crystal  symmetry  system  theory  remark  result
dissociation of adsorbed CH3CH to adsorbed CH3 and CH on N-terminated ε-TaN(10-11)  -  -  RPBE//rev-vdW-DF2  -  activation energy from the adsorbed reactant 0.59 eV
amorphous Al2O3 film surface with an areal OH density of 7.2/nm²  -  PH3 adsorbed, in-plane cell area 1.11 nm², pressure of the gas 10 Pa  transition-state theory on rev-vdW-DF2//r2SCAN+rVV10  not checked against measurements; includes a surface proton's move; one patch of a glass that a learned potential made; the slab has a lower form  log₁₀ of the equilibrium fractional surface coverage of the undissociated molecule at 250 °C, reactions excluded -7.2
O-vacancy defect near the interface of an amorphous HfO2 film on amorphous InGaZn4O7  -  1.8 Å from interface 1 in a-InGaZn4O7, coordinated by 1 Ga, 1 In and 2 Zn, E_F at the a-InGaZn4O7 VBM, chemical potential referenced to O2 molecules  r²SCAN  one site in one model; a lower structure may be missing; not checked against measurements  E_form(q = +2) -0.68 eV
dried amorphous SiO2, with strained, exposed Si and 1.4 free OH per nm²  -  band of the bend of OH bonded to Si (mixed with the Si-O stretch of OH bonded to Si; motion of the slab's own bonds; the higher in wavenumber of 2 such; one mode per cell), 1.5 nm² cell  rev-vdW-DF2  not checked against measurements; one small patch, and a learned potential made the glass  IR intensity per cell with the field normal to the surface 97 km/mol
otherwise H-terminated Si(110)  -  reaction Si2H5* + H* → SiH2* + SiH4(g) (elimination from an adsorbed fragment; the group's SiH3 leaves with the other site's H, and its Si atom bonds to that site) at two bonded surface atoms (Ge-Si2H5 and Ge-H), cell area 1.25 nm²  HSE06-D3(BJ)//r2SCAN+rVV10 with a CCSD(T) cluster correction  not checked against measurements; a lower path may exist  activation energy 2.80 eV; E_a,rev (from adsorbed products) 1.40 eV
tetragonal (P42/nmc) Hf0.5Zr0.5O2 with Y on 3.12% of the cation sites and H on 1.56% of the anion sites  -  stress-free, one quasi-random Zr16Hf15YO63H cell  LDA  not checked against measurements  average ion-clamped dielectric constant ε_∞ 5.40
gaseous AuBr3  -  name: gold tribromide  B2GP-PLYP-D3(BJ)//ωB97X-D3(BJ)  -  S–T gap E_triplet − E_singlet (without ZPVE) 0.63 eV
reaction Al(acac)(CH3)2* → Al(acac)(CH3)* + CH3* on Rh(211)  -  acac: acetylacetonate  harmonic transition-state theory on RPBE//rev-vdW-DF2  an earlier saddle may be higher; the reactant is unbound in this method, so this means little  log10 k_fwd (s⁻¹) at 200 °C 12.4; log10 k_fwd (s⁻¹) at 300 °C 12.4; log10 k_fwd (s⁻¹) at 400 °C 12.4
2H-WSe2  P63/mmc  K on W's site  HSE  -  E_ZPL (hole capture, initial charge -2) 0.87 eV; relaxation energy E_rel (hole capture, initial charge -2) 0.07 eV; free-to-bound emission peak (radiative hole capture, initial q = -2) 0.80 eV; 300 K emission peak width (FWHM) for capture of a VBM hole by the -2 charge state 0.14 eV
half-Heusler LiInSn  -  structure optimized with r2SCAN  r2SCAN+SOC  its Fermi surface is small, so slight doping could change this greatly  ρλ at constant λ 194 ×10⁻¹⁶ Ω m²
freestanding (100)-oriented tetragonal HfO2 (P42/nmc) thin film with a thickness of 8 cation layers  -  top and bottom surfaces each with 3 NH3 added per 37 Å², Miller indices of the 3.6 × 3.6 × 5.2 Å cell  LDA on r2SCAN+rVV10 geometries  not checked against measurements; rough, as the bare film leaves this phase  ΔE per adsorbed NH3 with respect to the clean film (negative when adsorption is favored) -1.133 eV
tetragonal Mo5Si3  -  -  r2SCAN+rVV10//rev-vdW-DF2  not checked against measurements  Δ_fG at T = 200 °C within the harmonic approximation -0.413 eV atom⁻¹; Δ_fG at T = 300 °C within the harmonic approximation -0.414 eV atom⁻¹; Δ_fG at T = 400 °C within the harmonic approximation -0.414 eV atom⁻¹
first transition state in the aqueous cleavage of the Si-O bond of Si(OPO(OH)2)(OSiH3)2-OSiH3 (a cluster model of SiO2) by HF  -  3 further explicit waters, etchant at 1 mol/L, associative path; at this point: Si-F forms and H transfer  ωB97M-V/SMD//B3LYP-D4  -  Wiberg bond index of the Si–O bond to the leaving group 0.61; net atomic charge of the silicon centre from intrinsic atomic orbitals 1.90 e; IAO charge on the leaving O -1.01 e; Wiberg bond order of the Si–F bond being formed 0.25
a shorted capacitor of polar (Pca21) ZrO2 (001) between Ta-ended TaC(111) electrodes  -  8 cation planes thick, rock-salt TaC strained to fit the film, abrupt single-domain model, polarization counted from cubic fluorite  LDA on r2SCAN+rVV10 geometries  not checked against measurements  E_z in the film (+z along the out-of-plane polarization) 3.0 MV/cm
a-InGaZnO4  -  O atom (neighbours Ga at 1.83 Å (which has 4 O), Ga at 1.87 Å (4 O), In at 2.17 Å (6 O)), pristine structure from quench run 7, 1 eV line broadening, absolute energy scale set by the measured peak of ZnO  r2SCAN with half a core hole  not checked against measurements; a learned potential made the glass  O K-edge peak absorption cross section (single peak) 1.12 Mb
amorphous In2O3  -  O atom (bonded to 4 In; 2.58 Å from the defect) at an O vacancy holding two H (charge 0; as two H on metals; the missing O was bonded to 4 In; nearest metals In at 2.0 Å, In at 2.2 Å, In at 2.3 Å, In at 2.6 Å and In at 3.7 Å)  LAK on r2SCAN geometries  such values missed their lab check; a learned potential made the glass  C_Q (e²qQ/h) of ¹⁷O -1.09 MHz